Simulation summary

[r2SCAN] fcc Cu Σ3(111)[1-10] symmetrical tilt grain boundary with P solute, substituting for Cu on the boundary plane, one solute atom per 0.66 nm² (remark: this method missed its lab check): ΔE_seg (bulk Cu substitutional reference, negative = exothermic segregation) = -0.03 eV